{"compound": "Zr4S3SeTe4", "space_group": "P3m1", "method": "rVV10", "density [g/cm³]": 5.195, "mean distance to the nearest neighbour [Å]": 2.725, "lattice constant a [Å]": 3.872, "lattice constant c [Å]": 25.86, "mean distance from the Zr site to its 6 nearest neighbours [Å]": 2.783}
{"compound": "Lu2Ge2O7", "space_group": "C2/m", "method": "LAK", "remark": "doubtful: it includes the strain energy of another functional's geometry", "formation energy [eV per atom]": -2.9}
{"compound": "CdSnPAs", "space_group": "I212121", "method": "SCAN+rVV10", "formation energy [eV per atom]": -0.1}
{"compound": "SrYB2O6", "space_group": "R-3", "method": "BLYP", "remark": "doubtful: the average over energy may be far from the value at the Fermi level itself, and can even change the other way", "density of states within about 0.2 eV of the Fermi level [states/eV per atom]": 0.838}